First-principles data

WInO4 in Cmmm by BEEF-vdW -> N(E) within ~0.2 eV of EF 0.204 states/eV per atom
IrB2(100) surface in Pmmn, 7.8 Å thick by LDA -> N(E) within ~0.2 eV of EF 0.240 states/eV per atom
SrLa4Te5(100) surface in I4/mmm, 9.1 Å thick by BEEF-vdW -> N(E) within ~0.2 eV of EF 0.999 states/eV per atom
YB6 in Pm-3m by SCAN+rVV10 -> N(E) within ~0.2 eV of EF 0.119 states/eV per atom
Co2ZnSi, (110) surface slab, ~11 Å thick, indexed on the ordered crystal's axes by r2SCAN -> N(E) within ~0.2 eV of EF 0.676 states/eV per atom
ScPdSi, (11-20) surface slab, ~11 Å thick, indexed on the ordered crystal's axes by PBEsol -> N(E) within ~0.2 eV of EF 0.536 states/eV per atom
ScPdAuAg in I-4m2 by r2SCAN -> N(E) within ~0.2 eV of EF 0.397 states/eV per atom, ⟨vF⟩ 5.131 10⁵ m/s
MoIr3Al2(110) surface in P4/mmm, 6.1 Å thick by PBEsol -> N(E) within ~0.2 eV of EF 0.734 states/eV per atom